Task: estimate the PBEsol result for the (100) surface of In2Ga2S5Se (space group C2) (9.3 Å film) (remark: doubtful: the cells may differ in a second way, such as a distortion that only some of them made, so their differences needn't come from the stated change).
Answer: surface energy 0.1 J/m²

Task: estimate the r2SCAN result for Ca2Ru3CoGe4 (space group P-4m2).
Answer: lattice constant a 4.164 Å and lattice constant c 10.13 Å

Q: What does PBEsol give for LaCdGa₂Al₄ (space group #123)?
A: The computed band gap is 0.0 eV.

Task: estimate the HSE06 result for the (100) surface of GaAl2AsSb2 (space group I-4m2) (8.5 Å film).
Answer: electron affinity 3.9 eV

Task: estimate the optB88-vdW result for the point defect Zn_Al (site 2 of 3) in FeAl₆ (space group #63) (sublattice concentration 1/24).
Answer: density of states within about 0.4 eV of the Fermi level 0.324 states/eV per atom

Q: What does HSE12s give for VCrPd₁₄ (space group #123) (remark: doubtful: the run may have ended in a false, metastable or unconverged electronic or spin state)?
A: The density of states within about 0.4 eV of the Fermi level is 0.589 states/eV per atom, the spin polarisation near the Fermi level is 59.88 % and the largest spin moment on one atom is 3.679 μB.

Task: estimate the MACE-MPA-0 (machine-learned potential) result for Ca₂NCl (space group #194).
Answer: formation energy -1.6 eV per atom

Task: estimate the r2SCAN result for a neutral Ga-on-Zn antisite in Sc4RhZnGa2 (space group R-3m) (32-atom cell, from the pure elements).
Answer: formation energy -0.3 eV

Task: estimate the HISS result for the Cd₄Se₃Te (112̄0) surface (space group #160) (4.4 Å slab).
Answer: computed smallest direct gap 3.043 eV

Task: estimate the PBEsol result for the neutral point defect V_Mg in MgZr₂Pt₂ (space group #127) (supercell of 30 atoms).
Answer: density of states within about 0.4 eV of the Fermi level 0.659 states/eV per atom

Task: estimate the r2SCAN result for the neutral point defect V_Si (site 4 of 4) in NbW₃Si₈ (space group #123) (supercell of 48 atoms).
Answer: mean outward shift of the defect site's first shell of neighbours -0.004 Å and largest shift of a host atom 0.059 Å

Q: What does LDA give for AlBSb₂ (space group #122) (remark: doubtful: it includes the strain energy of another functional's geometry)?
A: The energy of mixing from AlSb and BSb in the P42/mnm structure is 170.4 meV/atom.

Task: estimate the HSE06 result for the neutral point defect V_Ga (site 2 of 3) in Sr₂Au₃Ga₄Bi (space group #115) (30-atom supercell, referenced to the pure elements) (remark: doubtful: it includes the strain energy of another functional's geometry).
Answer: formation energy 1.3 eV

Task: estimate the HSE06 result for Rb₄KI₅ (space group #71).
Answer: computed widest gap near the Fermi level 4.799 eV and computed gap between filled and empty levels 4.799 eV

Q: What does HISS give for the MnCo₄ (1 0 1) surface (space group #87) (8.7 Å slab) (remark: doubtful)?
A: The work function is 3.9 eV.

Q: What does r2SCAN give for N substituting for O (2-fold site) in CaP2O4H4 (space group C2/c) (1 in 16)?
A: The net spin moment of the cell is 1 μB and the largest spin moment on one atom is 0.554 μB.